Calculated properties

Ta2Pd4Cu3 [C2/m, no. 12] was studied in PET-OMat-S (machine-learned potential) (remark: without LO-TO splitting), where its ω_max(Γ) equals 210 cm⁻¹.
MgLaYAl [P-43m, no. 215] was studied in vdW-DF2, where its density of electronic states g(E) within roughly 0.4 eV on either side of the Fermi level equals 0.844 states/eV per atom, its G_Hill equals 24.55 GPa, its E_Hill equals 61.87 GPa, its highest Γ-point phonon frequency of the simulation cell equals 221.7 cm⁻¹, its energy relative to the ordered F-43m structure equals 11.64 meV/atom and its Voigt-Reuss-Hill Poisson ratio ν_VRH equals 0.260.